Computed values

Task: estimate the HISS result for a Si dangling bond (backed by two O and one Si) with Sb in place of the Si near the interface of SiO2 on Si0.75Ge0.25(110) strained to Si (1.4 Å into the amorphous SiO2 from interface 1) (remark: one site in one model; not checked against measurements).
Answer: passivation reaction energy (negative if exothermic) exchanging atoms with rhombohedral Sb and Si (Fermi level at mid-gap of Si0.75Ge0.25) 1.26 eV